First-principles data

When Ti2Mo2N3(100) (No. 139) (thickness t = 8.4 Å) is calculated with r2SCAN meta-GGA, the average DOS within approximately ±0.2 eV of the Fermi level is 0.453 states/eV per atom.